DFT results

[r2SCAN+rVV10] GeSe2 [C2/c]: rigidity modulus = 8 GPa, elastic modulus = 20 GPa; vs experimental value: GeSe2 (amorphous): shear modulus 10 GPa, Young's modulus 27.5 GPa
[r2SCAN+D4] rhombohedral Bi₄TeSe₂ [R3̄m]: calculated band gap = 0.00 eV
[r2SCAN+U] orthorhombic Ti₂VO₅ [Cmcm]: bulk elastic modulus = 191 GPa
[DFT-r2SCAN] tetragonal Mn₃O₂F₄ [P4₂/mnm]: frequency of the most intense infrared-active mode = 352 cm⁻¹, IR intensity of the strongest mode = 829 km/mol per formula unit, ΣI_IR/V (all modes) = 33.52 km/mol per Å³, fraction of the total IR intensity in the strongest line = 24 %, ω_max(Γ) without LO-TO splitting = 677 cm⁻¹
[DFT-r2SCAN] Sc4S3 [I-43d], (111) surface: surface formation energy = 1.21 J/m²
[r2SCAN+U] monoclinic BaCuZnF₇ [P2₁/c] (remark: without scattering by spins): lattice thermal conductivity along the a axis at 300 K from the Boltzmann transport equation with r2SCAN+U = 1.76 W/m·K, b-axis lattice thermal conductivity κ_l at T = 300 K from Boltzmann transport theory at the r²SCAN+U level = 1.87 W/m·K, c-axis lattice thermal conductivity at 300 K from the Boltzmann transport equation with r2SCAN+U = 2.10 W/m·K, largest principal value of the r2SCAN+U BTE lattice thermal conductivity tensor at 300 K = 2.12 W/m·K, average lattice thermal conductivity of the isotopically pure crystal at 300 K (BTE, r2SCAN+U) = 1.92 W/m·K
[DFT-r2SCAN] orthorhombic Rb₃NaTe₂ (101) surface [Pmn2₁]: surface formation energy = 0.22 J/m²
[DFT-r2SCAN] orthorhombic Nd₃AlGe₃ [Imm2] (remark: 4f moments left out): net magnetic moment μ = 0.00 μ_B/atom
[DFT-HSE06] tetragonal Hg(CN)₂ [I4̄2d]: calculated minimum vertical gap between the valence and conduction bands = 6.22 eV, calculated band gap with SOC = 5.85 eV
[strained cells' levels (r2SCAN, without spin-orbit coupling)] Ga8As7P [F-43m]: electron deformation potential = 8.9 eV
[HSE06, on the structure from r2SCAN, of the electrons alone, at long wavelengths] Cu2MnSiS4 [I-4]: birefringence = 0.003, refraction index = 2.453
[DFT-r2SCAN] hexagonal TmRh₆Si₄ [P6̄m2] (remark: 4f moments left out): net magnetic moment μ = 0.00 μ_B/atom
[DFT-r2SCAN] hexagonal LuZnSn [P6₃/mmc]: resistivity ρ at 300 K = 23.6 μΩ·cm
[DFT-r2SCAN] tetragonal Ni₅Pt₄ [I4/mmm]: largest local moment = 1.01 Bohr magnetons, spontaneous magnetization = 0.59 T, modulus of the electron spin polarization P(E_F) = 75 %, lowest energy among non-FM spin configurations, referenced to FM = 14 meV per magnetic atom
[r2SCANh] monoclinic Y₂O₂(O₂) [C2/m] (remark: without LO-TO splitting): highest phonon wavenumber at q = 0 (without LO–TO splitting) = 946 cm⁻¹
[DFT-r2SCAN] monoclinic HfTi₅C₄ [Cm]: bandwidth of hyperbolic dispersion = 0.00 eV, chroma √(a*² + b*²) = 3, L* colour parameter = 72, colour coordinate a* = 2, b* = 3, minimum plasma energy over polarizations = 2.70 eV
[phonons alone in PBEsol, at 300 K] hexagonal Ti₂AlN [P6₃/mmc]: electron mean free path at 300 K = 8.7 nm
[r2SCANh] AgCd2AlS4 [I-42m]: volume per atom = 23.2 Å³ per atom
[DFT-r2SCAN] hexagonal Ni₃InSn₂ [P6/mmm]: density = 8.60 g/cm^3, energy relative to competing phases = -9 meV per atom, energy of cohesion = 4.05 eV per atom, DOS at the Fermi level = 0.33 per eV per atom
[r2SCAN+rVV10] orthorhombic Na₂PdS₂ [Cmc2₁]: enthalpy of formation = -1.00 eV per atom
[DFT-r2SCAN] orthorhombic Zn₂AlO₂N [Cmc2₁]: volume per atom = 11.3 Å³ per atom
[a calculation of effective masses (r2SCAN on HSE06's structure, without spin-orbit coupling)] Y4Zr3O12 [P-1]: splitting between the spin-up and spin-down conduction band minima = 0.00 eV, energy separation to the next conduction band at the CBM = 0.56 eV, minimum VB1–VB2 splitting over states near the VBM = 0.00 eV, m_h* along the lightest direction = 2.00 m_0, hole effective mass in the heaviest direction = 6.89 m_0, absolute VBM offset between spin channels = 0.00 eV
[r2SCAN+rVV10] tetragonal BaZnSbF [P4/nmm]: enthalpy of formation = -2.03 eV per atom
[DFT-r2SCAN] orthorhombic Na₂CuO₂ [Cmc2₁]: volume per atom = 12.1 Å³ per atom